HSE run on monoclinic ordered In0.25Ga0.75Sb0.5As0.5 (Pm) finished: energy of mixing ΔE_mix (reference states: InGa3Sb4 and InGa3As4, both in space group Pm) = 28.88 meV atom⁻¹